Calculations on orthorhombic Rb₅NdO₄ (space group Pmmn) with HSE06 (remark: 4f levels left out) yield a calculated band gap E_g of 2.92 eV. Calculations on Ag2CdSnTe4 (space group I-4) with HSE06 yield a calculated smallest valence-to-conduction band separation at the same k-point of 0.81 eV, a calculated SOC-corrected band gap of 0.57 eV, a mass density of 5.81 g/cm^3 and an energy above the convex hull of competing phases of -11 meV/atom. Calculations on the (210) surface of cubic ScRu₂Sb (space group Fm-3m) with r2SCAN yield a work function Φ of 3.73 eV. Calculations on cubic BaPtGa (space group P2₁3) with r2SCAN yield a magnetization M of 0.00 μ_B/atom. With r2SCAN, we obtain for Nb2Ga5 (space group P4/mbm) a shear elastic modulus of 85 GPa and a Young's modulus of 206 GPa. Calculations on the (10-14) surface of rhombohedral InGeTe₂ (space group R-3m) with r2SCAN+rVV10 yield a work function Φ of 4.45 eV. With r2SCAN, we obtain for rhombohedral Sc₂MgO (space group R-3m) an average volume per atom of 17.2 Å³ per atom. With r2SCAN+rVV10, we obtain for orthorhombic Th₃Cu₁₁ (space group Immm) an average volume per atom of 16.1 Å³ per atom. Calculations on hexagonal Mg₃Au (space group P6₃/mmc) with RPBE (remark: +0.40 eV on another face) yield a RPBE-calculated ΔE_ads(H) − ΔE_ads(CO) of 0.20 eV. Calculations on orthorhombic gadolinium tungstate (space group Pbcn) with r2SCAN yield a shear elastic modulus of 15 GPa and a Young's modulus of 40 GPa. Calculations on monoclinic AgZnInTe₃ (space group Cm) with HSE06 yield a calculated smallest valence-to-conduction band separation at the same k-point of 1.01 eV. Calculations on monoclinic Ga₃SiCN₃ (space group Pm) with r2SCAN yield a high-frequency dielectric constant ε_∞ (r2SCAN) of 5.62. With r2SCAN, we obtain for cubic CoIr₃ (space group Pm-3m) a formation energy from the elements of 0.04 eV/atom. With HSE06, we obtain for rhombohedral Cs₄SrBr₆ (space group R-3c) a calculated band gap E_g of 5.57 eV. Calculations on the (001) surface of N-niobium pentoxide (space group C2/m) with r2SCAN yield an ionization energy of 6.34 eV. Experiment gives Nb2O5 (phase not stated) an ionisation energy of 7.79 eV. With r2SCAN+U ΔSCF, scaled to measurement, we obtain for tetragonal K₂CaH₄ (space group I4/mmm) an estimated lowest 4f→5d absorption energy of Ce³⁺ of 2.08 eV. Calculations on hexagonal LaNi₂Zn₃ (space group P6/mmm) with r2SCAN yield an average volume per atom of 16.1 Å³ per atom. With HSE06, we obtain for triclinic Ra₂WO₅ (space group P1) a calculated band gap E_g of 4.04 eV. With r2SCAN, we obtain for the (01-12) surface of rhombohedral Zn₂Ni₃SbO₈ (space group R-3m) a r2SCAN-calculated hydrogen adsorption energy ΔE_H of -1.23 eV. Calculations on rhombohedral SrCdHf₇O₁₆ (space group R3) with r2SCAN yield an average volume per atom of 12.3 Å³ per atom. Calculations on monoclinic Cd₂Si₂As₃P (space group C2) with r2SCAN+D4 yield a bulk modulus B of 74 GPa. With r2SCAN, against HSE06's band edges, we obtain for the Mo_Cu defect in monoclinic Cu₂HgGeTeS₃ (space group Cm) a deepest defect transition level, from the nearer of the VBM and CBM of 0.21 eV, a defect PL peak position of 0.47 eV and a classical capture barrier of 0.33 eV. Calculations on ilmenite CdTiO3 (space group R-3) with G0W0 from r2SCAN (with r2SCAN's spin-orbit coupling added) yield a calculated lowest direct G₀W₀ quasiparticle gap including SOC of 5.01 eV and a calculated energy of the minimum direct gap above E_g in G₀W₀ with SO coupling of 0.13 eV. Calculations on orthorhombic Cs₅P₂I₂ (space group Cmce) with r2SCAN+rVV10 yield a mass density of 4.12 g/cm^3, an energy above the convex hull of competing phases of 26 meV/atom and an E_coh of 2.61 eV/atom.